diamond cubic Si (Fd-3m, cubic), substitutional tungsten (W_{Si}), charge 0, spin 1, about Td symmetry, nucleus: Si with 4 Si at 2.36 Å, 4.53 Å from the atom with the most spin, mean of 12 alike by PBEsol on HSE06 geometries (remark: the isotropic part lacks core polarization) -> ²⁹Si Fermi contact term 0.89 MHz, axial spin-dipolar term b of the ²⁹Si A-tensor (A∥ = a_iso + 2b) -0.17 MHz
β-Si3N4, zinc replacing silicon (Zn_{Si}), charge 0, spin 1, about Cs symmetry, nucleus: Si with 4 N at 1.72 to 1.73 Å, 4.1 Å from the atom with the most spin, mean of 2 alike by HSE06 (remark: the isotropic part lacks core polarization) -> ²⁹Si Fermi contact term 13.6 MHz, axial spin-dipolar term b of the ²⁹Si A-tensor (A∥ = a_iso + 2b) 0.18 MHz
4H-SiC, carbon vacancy adjacent to the carbon vacancy (V_{C}–V_{C}), 4H polytype, charge +1, spin 1/2, on the hexagonal site of C and the quasi-cubic site of C, about Cs symmetry, nucleus: Si with 3 C at 1.87 to 1.91 Å and 1 Si at 2.62 Å, with the most spin, mean of 2 alike by HSE06 (remark: the isotropic part lacks core polarization) -> ²⁹Si Fermi contact term -223 MHz, axial spin-dipolar term b of the ²⁹Si A-tensor (A∥ = a_iso + 2b) -30.7 MHz